Simulation summary

Crystal  Space group  Method  Remark  Heat of formation [eV per atom]
orthorhombic Rb2CdFCl3  Immm, No. 71  GGA-PBEsol  -  -1.88
rhombohedral Pt3Te5Se  R3, No. 146  HSE06+D3(BJ)  -  -0.49
rhombohedral Cd2HgCu2S5  R3m, No. 160  MACE-MPA-0 (machine-learned potential)  -  -0.28
trigonal Cs3YNb2O8  P-3m1, No. 164  LDA  doubtful: it includes the strain energy of another functional's geometry  -2.93
InB4N4P  R3m  HSE  -  -0.14
monoclinic Hf2ZrS2Te2Se2  C2/m, No. 12  r²SCAN+D3(BJ)  -  -1.48
cubic SnHfF6  Fm-3m, No. 225  GGA-PBEsol  -  -3.23
trigonal MgLaPt2Al2  P-3m1, No. 164  SevenNet-l3i5 (machine-learned potential)  -  -0.96
monoclinic SbSAt  P21/m, No. 11  HSE  -  -0.44
KGe2H3O5  P1  r²SCAN  -  -1.25
tetragonal Mg2Hf2Pd  I4/mmm, No. 139  optB88-vdW  -  -0.16
monoclinic HgGa2Se2Te2  C2, No. 5  PET-OMat-S (machine-learned potential)  -  -0.40
Ti2RuCu  Fm-3m  BEEF-vdW  -  -0.35
MgCdS2  R-3m  GGA-PBEsol  -  -0.79
LaIr2Al3  P6/mmm  LDA  -  -0.73
rhombohedral MgCu3S2Te2  R3m, No. 160  r²SCAN  -  -0.48